{"compound": "B2H6/Cu2O(111) adsorption system with a bare substrate", "system": "coverage 0.81 per nm², reacted: 1 of its B on 1 Cu, 1 of its B on 1 O, 2 of its H on 1 Cu, rearranged, and in the adsorbate 1 B-H bond opened", "method": "HSE06-D3//r2SCAN+rVV10", "remark": "not checked against measurements; other products may be lower", "adsorption energy of the reacted state relative to the gas-phase molecule (negative if exothermic) [eV]": -1.72}
{"compound": "Hf(NEtMe)4 adsorbed on fluorinated rutile SnO2(110), with 4.7 terminal F and 4.7 bridging F per nm²", "system": "coverage 0.58 per nm², reacted: its Hf on 2 F, rearranged, and in the adsorbate 1 N-N bond formed", "method": "rev-vdW-DF2//r2SCAN+rVV10", "remark": "not checked against measurements; electrons probably enter the slab's conduction band, so it's sensitive to the cell and method; depends on the slab's thickness; other products may be lower", "adsorption energy of the reacted state relative to the gas-phase molecule (negative if exothermic) [eV]": -3.92}
{"compound": "Si2Cl6/AlN(10-10) adsorption system with a bare substrate", "system": "coverage 1.08 per nm², reacted: split into Si2Cl4 (on Al and N) and 2 × Cl (on Al), 2 Si-Cl bonds opened", "method": "ωB97M-V//r2SCAN+rVV10", "remark": "not checked against measurements; other products may be lower", "adsorption energy of the reacted state relative to the gas-phase molecule (negative if exothermic) [eV]": -6.72}
{"compound": "OH on the (101) surface of α-cristobalite SiO2 carrying 4.9 Cl atoms per nm²", "system": "coverage 0.61 per nm², reacted: its O on 1 Si, Cl came loose from the slab, and in the surface 1 Si-Cl bond opened", "method": "ωB97M-V//r2SCAN+rVV10", "remark": "not checked against measurements; other products may be lower", "adsorption energy of the reacted state relative to the gas-phase molecule (negative if exothermic) [eV]": -1.21}
{"compound": "hexafluorobutadiene adsorbed on Si0.5Ge0.5(100), with OH on each dimer's Si and H on its Ge, on alternate sides of the row", "system": "coverage 0.82 per nm², reacted: 1 of its C on 1 Ge, 1 of its C on 1 Si, inserted into a surface bond, and in the surface 1 Ge-Si bond opened", "method": "rev-vdW-DF2//r2SCAN+rVV10", "remark": "not checked against measurements; one random arrangement of the alloy; other products may be lower", "adsorption energy of the reacted state relative to the gas-phase molecule (negative if exothermic) [eV]": -1.13}
{"compound": "O3 adsorbed on GaN(0001), Cl-terminated at θ = 3/4 with respect to top Ga", "system": "coverage 0.95 per nm², reacted: 2 of its O on 1 Ga, Cl came loose from the slab, and in the surface 4 Ga-Cl bonds opened and 2 Ga-Cl bonds formed", "method": "ωB97M-V//r2SCAN+rVV10", "remark": "not checked against measurements; the slab has an unscreened polarization field; other products may be lower", "adsorption energy of the reacted state relative to the gas-phase molecule (negative if exothermic) [eV]": 0.13}
{"compound": "H2O2 at the mono-Cl-terminated Si(111) surface, one Cl per topmost Si", "system": "coverage 0.87 per nm², reacted: split into OH2 (unbound) and O (on Si), 1 O-O and 1 O-H bonds opened and 1 O-H bond formed", "method": "r2SCAN+rVV10", "remark": "not checked against measurements; other products may be lower", "adsorption energy of the reacted state relative to the gas-phase molecule (negative if exothermic) [eV]": -4.42}
{"compound": "AlEt3 adsorbed on fluorinated rutile TiO2(110), with 5.2 terminal F and 5.2 bridging F per nm²", "system": "coverage 0.87 per nm², reacted: split into AlC2H5 (on F and O) and C4H10 (unbound), 2 Al-C bonds opened and 1 C-C bond formed", "method": "RPBE-D3//r2SCAN+rVV10", "remark": "not checked against measurements; depends on the slab's thickness; counts from the monomer, though the vapour can be largely dimers; the surface is metastable, as it has a lower form; other products may be lower", "adsorption energy of the reacted state relative to the gas-phase molecule (negative if exothermic) [eV]": -4.94}
{"compound": "BCl3 adsorbed on α-Al2O3(0001) fluorinated to 5.1 terminal (μ1) F and 5.1 bridging F per nm²", "system": "coverage 0.73 per nm², reacted: split into BCl2 (on F) and Cl (on Al), 1 B-Cl bond opened", "method": "RPBE-D3//r2SCAN+rVV10", "remark": "not checked against measurements; other products may be lower", "adsorption energy of the reacted state relative to the gas-phase molecule (negative if exothermic) [eV]": -0.57}
{"compound": "Hf(NMe2)4 adsorbed on bare diamond(100), with symmetric dimers (2×1)", "system": "coverage 0.99 per nm², reacted: split into HfC8H23N4 (on C) and H (on C), 1 C-H bond opened", "method": "r2SCAN+rVV10", "remark": "this method missed its lab check; other products may be lower", "adsorption energy of the reacted state relative to the gas-phase molecule (negative if exothermic) [eV]": -6.55}
{"compound": "SiF4 adsorbed at the bare TiN(111) surface terminated by Ti atoms", "system": "coverage 1.08 per nm², reacted: split into SiF3 (on Ti) and F (on Ti), 1 Si-F bond opened", "method": "vdW-DF2", "remark": "the same calculation in r2SCAN+rVV10 missed its lab check; other products may be lower", "adsorption energy of the reacted state relative to the gas-phase molecule (negative if exothermic) [eV]": -2.96}
{"compound": "Si2Cl6 adsorbed on hydroxylated β-Ga2O3(010), with 5.8 terminal OH and 5.8 bridging OH per nm²", "system": "coverage 0.73 per nm², reacted: split into Si2Cl5 (on O) and Cl (on Ga), 1 Si-Cl bond opened", "method": "ωB97M-V//r2SCAN+rVV10", "remark": "not checked against measurements; other products may be lower", "adsorption energy of the reacted state relative to the gas-phase molecule (negative if exothermic) [eV]": -2.07}
{"compound": "Si2Cl6 adsorbed on bare Pd(111)", "system": "coverage 0.95 per nm², reacted: split into SiCl3 (on Pd), 2 × Cl (on Pd) and SiCl (on Pd), 1 Si-Si and 2 Si-Cl bonds opened", "method": "rev-vdW-DF2", "remark": "the same calculation in r2SCAN+rVV10 missed its lab check; other products may be lower", "adsorption energy of the reacted state relative to the gas-phase molecule (negative if exothermic) [eV]": -3.99}
{"compound": "SiMe3(OMe) adsorbed on bare monoclinic ZrO2(-111)", "system": "coverage 0.75 per nm², reacted: split into SiC3H9 (on O) and CH3O (on Zr), 1 Si-O bond opened", "method": "ωB97M-V//r2SCAN+rVV10", "remark": "not checked against measurements; other products may be lower", "adsorption energy of the reacted state relative to the gas-phase molecule (negative if exothermic) [eV]": -2.43}
{"compound": "CF2 on the bare niobium (110) surface", "system": "coverage 0.81 per nm², reacted: split into CF (on Nb) and F (on Nb), 1 C-F bond opened", "method": "rev-vdW-DF2", "remark": "the same calculation in r2SCAN+rVV10 missed its lab check; other products may be lower", "adsorption energy of the reacted state relative to the gas-phase molecule (negative if exothermic) [eV]": -5.35}